{"compound": "intermetallic Au2Cu2SnBi", "space_group": "I4mm", "method": "r2SCAN+rVV10", "DOS within ~0.2 eV of EF [states/eV per atom]": 0.297}